First-principles data

| Formula | System | Theory | Remark | Initial-state ΔBE(O 1s) vs. the O mean in the defect-free film [eV] | O 1s binding energy shift without final-state effects, relative to the same atom in the absence of the defect [eV] |
|---|---|---|---|---|---|
| amorphous In-Ga-Zn oxide (In:Ga:Zn = 1:1:2) | O atom (bonded to 4 Zn; 3.72 Å from the defect) at an O vacancy (charge +2; the missing O was bonded to 2 Ga and 1 Zn; nearest metals Zn at 2.6 Å, Ga at 2.9 Å, Ga at 3.0 Å, Zn at 3.1 Å and Zn at 3.2 Å) | DFT-r2SCAN | not checked against measurements; a learned potential made the glass; includes a lasting rearrangement of the glass; without the cell's charged background, about 0.2 eV higher per unit of positive charge; with the core hole its sign may differ | -0.27 | 0.01 |
| non-crystalline In–Ga–Zn oxide with [In]:[Ga]:[Zn] = 1:3:6 | O atom (bonded to 1 In and 2 Ga; 3.26 Å from the defect) at an O vacancy holding one H (charge +1; as H on metal; the missing O was bonded to 1 In, 1 Ga and 2 Zn; nearest metals Zn at 1.9 Å, Zn at 2.0 Å, Ga at 2.4 Å, In at 2.4 Å and Zn at 2.9 Å) | DFT-r2SCAN | not checked against measurements; a learned potential made the glass; without the cell's charged background, about 0.2 eV higher per unit of positive charge; with the core hole its sign may differ | 0.44 | 0.22 |
| amorphous In-Ga oxide (In:Ga = 1:5) | O atom (bonded to 1 In and 2 Ga; to 3 Ga without the defect; 3.05 Å from the defect) at an O vacancy (charge +2; the missing O was bonded to 1 In and 2 Ga; nearest metals Ga at 2.1 Å, Ga at 2.4 Å, In at 2.5 Å, Ga at 3.6 Å and Ga at 3.6 Å) | DFT-r2SCAN | not checked against measurements; a learned potential made the glass; includes a lasting rearrangement of the glass; without the cell's charged background, about 0.2 eV higher per unit of positive charge; with the core hole its sign may differ | 0.13 | -0.27 |
| amorphous In-Zn-O with In:Zn = 1:3 | O atom (bonded to 1 In and 3 Zn; 3.25 Å from the defect) at an O vacancy with one H 3.4 Å away (charge -1; as H on metal; the missing O was bonded to 4 Zn; the metals nearest to the vacant site are In at 1.8 Å, Zn at 1.9 Å, Zn at 1.9 Å, Zn at 2.7 Å and Zn at 3.1 Å) | DFT-r2SCAN | not checked against measurements; a learned potential made the glass; it may ionize in a larger cell; metals trap two of the electrons, and in HSE06 such forms are almost never as stable as charge +1; without the cell's charged background, about 0.2 eV higher per unit of positive charge; with the core hole its sign may differ | 0.52 | 0.10 |
| non-crystalline In–Ga–Zn oxide with [In]:[Ga]:[Zn] = 10:1:1 | O atom (bonded to 4 In; 2.82 Å from the defect) at interstitial H (charge +1; as a hydroxyl; nearest metals In at 2.5 Å, In at 2.6 Å, In at 2.6 Å, In at 2.7 Å and In at 3.2 Å) | DFT-r2SCAN | not checked against measurements; a learned potential made the glass; without the cell's charged background, about 0.2 eV higher per unit of positive charge; with the core hole its sign may differ | 0.10 | 0.09 |
| amorphous Ga-Zn-O with Ga:Zn = 5:1 | O atom (bonded to 2 Ga and 1 Zn; 2.80 Å from the defect) at an O vacancy (charge 0; the missing O was bonded to 2 Ga and 1 Zn; nearest metals Ga at 1.6 Å, Ga at 1.6 Å, Zn at 2.3 Å, Ga at 2.9 Å and Ga at 3.2 Å) | DFT-r2SCAN | not checked against measurements; a learned potential made the glass; with the core hole its sign may differ | 0.12 | 0.34 |
| amorphous In-Zn-O with In:Zn = 5:1 | O atom (bonded to 3 In; 3.38 Å from the defect) at an O vacancy (charge +2; the missing O was bonded to 2 In and 2 Zn; nearest metals Zn at 2.3 Å, In at 2.4 Å, In at 2.4 Å, Zn at 2.7 Å and In at 3.8 Å) | DFT-r2SCAN | not checked against measurements; a learned potential made the glass; without the cell's charged background, about 0.2 eV higher per unit of positive charge; with the core hole its sign may differ | -0.23 | 0.18 |
| amorphous Ga-Zn-O with Ga:Zn = 1:5 | O atom (bonded to 4 Zn; 3.22 Å from the defect) at an O vacancy (charge 0; the missing O was bonded to 1 Ga and 3 Zn; nearest metals Zn at 1.5 Å, Zn at 1.6 Å, Zn at 1.6 Å, Ga at 2.6 Å and Zn at 3.2 Å) | DFT-r2SCAN | not checked against measurements; a learned potential made the glass; with the core hole its sign may differ | -0.14 | -0.18 |
| amorphous In-Zn-O with In:Zn = 1:5 | O atom (bonded to 3 In and 1 Zn; 3.87 Å from the defect) at an O vacancy holding two H (charge +2; as one H on metal and a hydroxyl; the missing O was bonded to 2 In and 2 Zn; nearest metals Zn at 1.9 Å, Zn at 1.9 Å, In at 2.6 Å, In at 2.9 Å and Zn at 3.3 Å) | DFT-r2SCAN | not checked against measurements; a learned potential made the glass; without the cell's charged background, about 0.2 eV higher per unit of positive charge; with the core hole its sign may differ | 0.19 | 0.07 |
| amorphous Ga-Zn oxide (Ga:Zn = 1:2) | O atom (bonded to 1 Ga and 3 Zn; 2.79 Å from the defect) at interstitial H (charge -1; as H on metal; nearest metals Zn at 1.7 Å, Ga at 1.7 Å, Ga at 2.7 Å, Zn at 2.8 Å and Zn at 3.1 Å) | DFT-r2SCAN | not checked against measurements; a learned potential made the glass; usually not the lowest form at this charge; without the cell's charged background, about 0.2 eV higher per unit of positive charge; with the core hole its sign may differ | 0.37 | -0.20 |
| amorphous Ga-Zn-O with Ga:Zn = 2:1 | O atom (bonded to 3 Ga; 3.25 Å from the defect) at an O vacancy holding one H (charge +1; as H on metal; the missing O was bonded to 2 Ga and 1 Zn; nearest metals Ga at 1.6 Å, Zn at 1.9 Å, Ga at 2.1 Å, Zn at 3.4 Å and Zn at 3.7 Å) | DFT-r2SCAN | not checked against measurements; a learned potential made the glass; without the cell's charged background, about 0.2 eV higher per unit of positive charge; with the core hole its sign may differ | -1.04 | -0.36 |
| amorphous In-Ga oxide (In:Ga = 2:1) | O atom (neighbours Ga at 1.99 Å (which has 5 O), In at 2.15 Å (5 O), In at 2.19 Å (4 O), In at 2.19 Å (3 O); 2.84 Å from the defect) at an O vacancy holding one H (charge -1; as H on metal; the missing O was bonded to 4 In; nearest metals In at 2.0 Å, In at 2.2 Å, In at 2.4 Å, In at 2.6 Å and Ga at 3.4 Å) | DFT-r2SCAN | not checked against measurements; a learned potential made the glass; it may ionize in a larger cell; metals trap two of the electrons, and in HSE06 such forms are almost never as stable as charge +1; includes a lasting rearrangement of the glass; without the cell's charged background, about 0.2 eV higher per unit of positive charge; with the core hole its sign may differ | 0.43 | 0.92 |
| non-crystalline In–Ga–Zn oxide with [In]:[Ga]:[Zn] = 2:3:1 | O atom (bonded to 2 In and 1 Ga; 3.21 Å from the defect) at an O vacancy holding one H (charge +1; as H on metal; the missing O was bonded to 2 In and 2 Ga; nearest metals Ga at 1.9 Å, Ga at 2.2 Å, In at 2.4 Å, In at 2.4 Å and Zn at 3.5 Å) | DFT-r2SCAN | not checked against measurements; a learned potential made the glass; without the cell's charged background, about 0.2 eV higher per unit of positive charge; with the core hole its sign may differ | 0.58 | 0.28 |
| amorphous In-Ga-Zn oxide (In:Ga:Zn = 3:1:2) | O atom (bonded to 1 In, 1 Ga and 2 Zn; 2.65 Å from the defect) at an O vacancy (charge +2; the missing O was bonded to 3 In; nearest metals In at 2.5 Å, In at 2.6 Å, In at 3.0 Å, Zn at 3.2 Å and Zn at 3.4 Å) | DFT-r2SCAN | not checked against measurements; a learned potential made the glass; without the cell's charged background, about 0.2 eV higher per unit of positive charge; with the core hole its sign may differ | 0.66 | 0.00 |
| non-crystalline In–Ga–Zn oxide with [In]:[Ga]:[Zn] = 3:1:1 | O atom (bonded to 3 In and 1 Zn; 3.34 Å from the defect) at an O vacancy (charge 0; the missing O was bonded to 2 In and 2 Zn; nearest metals Zn at 1.6 Å, Zn at 1.8 Å, In at 1.8 Å, In at 2.5 Å and Zn at 3.7 Å) | DFT-r2SCAN | not checked against measurements; a learned potential made the glass; with the core hole its sign may differ | 0.25 | -0.02 |
| amorphous In-Ga-O with In:Ga = 1:2 | O atom (bonded to 1 In and 2 Ga; 2.81 Å from the defect) at an O vacancy with one H 2.3 Å away (charge -1; as H on metal; the missing O was bonded to 1 In and 3 Ga; the metals nearest to the vacant site are Ga at 1.6 Å, Ga at 1.7 Å, Ga at 2.3 Å, In at 2.7 Å and Ga at 3.3 Å) | DFT-r2SCAN | not checked against measurements; a learned potential made the glass; metals trap two of the electrons, and in HSE06 such forms are almost never as stable as charge +1; without the cell's charged background, about 0.2 eV higher per unit of positive charge; with the core hole its sign may differ | 0.42 | 0.27 |